Computed values

Formula  Symmetry  Case  expt.  Theory  Remark  Result
B2Te5  I4/m, No. 87  -  -  PW91  -  m_h* (harmonic average over directions) 0.306 mₑ
hafnium titanium oxide (HfTi3O8)  Immm, No. 71  uniaxial strain ε = -0.75% along [010]  -  DFT (r2SCAN)  -  m_h* (harmonic average over directions) 2.341 mₑ
chalcopyrite ZnSnP2  I-42d  +1.6% biaxial strain in the (100) plane  -  DFT-PBEsol  -  m_h* (harmonic average over directions) 0.122 mₑ; strain-induced change in total energy 3.606 meV per atom; mean biaxial stress (tension positive) 1.644 GPa
tin bismuth tantalum oxide (Sn2BiTaO6)  R-3, No. 148  -  -  r2SCAN+rVV10  -  m_h* (harmonic average over directions) 0.574 mₑ
KLiH2Te2  Pm, No. 6  +1.6% [001] uniaxial strain, lateral dimensions fixed  -  optB88-vdW  -  m_h* (harmonic average over directions) 0.807 mₑ
Be4TeO7  F-43m  -1% biaxial strain in the (111) plane  -  DFT-PBEsol  -  m_h* (harmonic average over directions) 1.431 mₑ; strain-induced change in total energy 2.698 meV per atom; mean biaxial stress (tension positive) -4.432 GPa
scandium indium nitride (ScIn3N4)  Cm, No. 8  -  -  DFT-PBE  -  m_h* (harmonic average over directions) 0.303 mₑ
Mg3CdZn2S6  P3m1  on the lattice of Mg3CdZn2Se6  -  DFT-PBE  -  m_h* (harmonic average over directions) 0.620 mₑ
zinc aluminum zirconium nitride (ZnAl2ZrN4)  Pm, No. 6  -  -  GLLB-SC  doubtful  m_h* (harmonic average over directions) 5.576 mₑ
lonsdaleite (carbon)  P6_3/mmc, No. 194  -0.8% biaxial strain parallel to (0001)  C (diamond, Fd-3m): hole mass 1.1 m_e (single crystal, 1e+16 carriers per cm³, 300 K, type IIb, p-type, optical)  non-SCC DFTB (tight binding)  -  m_h* (harmonic average over directions) 0.586 mₑ; strain-induced change in total energy 3.265 meV per atom; mean biaxial stress (tension positive) -11.72 GPa
magnesium titanium oxide (Mg3Ti2O7)  Cmc2_1, No. 36  +2.4% biaxial strain parallel to (001)  -  DFT-PBE  -  m_h* (harmonic average over directions) 1.096 mₑ
W3MoSe6Te2  Pmm2  -  -  DFT (LDA)  -  m_h* (harmonic average over directions) 0.995 mₑ
K4AgAuSbAs  Cm, No. 8  (001) biaxial strain, ε_∥ = +1.5%, ε_⊥ = 0  -  DFT-PBEsol  -  m_h* (harmonic average over directions) 1.333 mₑ; strain-induced change in total energy 2.099 meV per atom; mean biaxial stress (tension positive) 0.721 GPa
β-quartz germanium oxide  -  -  -  DFT-PBE  doubtful  m_h* (harmonic average over directions) 3.158 mₑ
BaSrTi2O6  P4/mmm  +3% biaxial strain in the (001) plane  -  DFT (r2SCAN)  -  m_h* (harmonic average over directions) 1.208 mₑ
In3ClBr2  P-6m2, No. 187  -  -  DFT-PBEsol  -  m_h* (harmonic average over directions) 0.210 mₑ; Voigt–Reuss–Hill shear modulus 3.61 GPa; polycrystalline Young's modulus (Hill) 10.17 GPa; elastic constant C11 18.10 GPa; elastic constant C12 16.42 GPa
Mg4HfSiO8  C2/m, No. 12  -  -  DFT (r2SCAN)  doubtful  m_h* (harmonic average over directions) 3.277 mₑ
LiCaBi intermetallic  F-43m, No. 216  -  -  DFT (LDA)  -  m_h* (harmonic average over directions) 1.190 mₑ; Voigt–Reuss–Hill shear modulus 14.37 GPa; polycrystalline Young's modulus (Hill) 37.44 GPa; elastic constant C11 53.82 GPa; elastic constant C12 20.56 GPa
Ca3SbPO8  R3m  -  -  LAK  doubtful  m_h* (harmonic average over directions) 3.385 mₑ
B-niobia  C2/c, No. 15  -  -  GLLB-SC  -  m_h* (harmonic average over directions) 4.173 mₑ
indium gallium selenide (InGaSe2)  -  two-dimensional crystal  -  DFT-PBE  doubtful  m_h* (harmonic average over directions) 3.080 mₑ
monoclinic hafnium dioxide  -  +3% [010] uniaxial strain, lateral dimensions fixed  -  vdW-DF-cx  -  m_h* (harmonic average over directions) 2.463 mₑ
aluminum indium gallium oxide (Al2InGaO6)  R3, No. 146  +2% biaxial strain parallel to (0001)  -  SCAN  doubtful  m_h* (harmonic average over directions) 1.892 mₑ
tantalum niobium oxide (Ta3NbO10)  Pmm2, No. 25  -  -  SCAN  -  m_h* (harmonic average over directions) 1.834 mₑ
HfZrSi2O8  I-4m2, No. 119  -  -  DFT-PBEsol  -  m_h* (harmonic average over directions) 2.386 mₑ
NaSbTe2  R-3m, No. 166  uniaxial strain ε = +3.6% along [0001]  -  DFT (LDA)  -  m_h* (harmonic average over directions) 0.589 mₑ; strain-induced change in total energy 3.665 meV per atom; σ_uniaxial (tensile > 0) 1.163 GPa
barium strontium fluoride (BaSr3F8)  R-3m, No. 166  +0.5% biaxial strain parallel to (0001)  -  WC  doubtful  m_h* (harmonic average over directions) 2.857 mₑ
indium aluminum zinc oxide (InAlZnO4)  R3m, No. 160  (0001) biaxial strain, ε_∥ = +2%, ε_⊥ = 0  -  DFT-PBE  doubtful  m_h* (harmonic average over directions) 2.041 mₑ
MgGeN2 (magnesium germanium nitride)  R3m, No. 160  -  -  PBE+D3(BJ)  doubtful: the gap is so narrow that the bands may be inverted  m_h* (harmonic average over directions) 0.354 mₑ
AlIn3PSb3  R3m  -  -  DFT-PBEsol  doubtful: the gap is so narrow that the bands may be inverted  m_h* (harmonic average over directions) 0.479 mₑ
GaBP2  P-4m2, No. 115  -  -  revPBE+D3(BJ)  -  m_h* (harmonic average over directions) 0.267 mₑ
HfZrSn2S8  C2/m  -0.5% uniaxial strain along [010]  -  DFT (r2SCAN)  -  m_h* (harmonic average over directions) 0.715 mₑ; strain-induced change in total energy 0.161 meV per atom; σ_uniaxial (tensile > 0) -0.373 GPa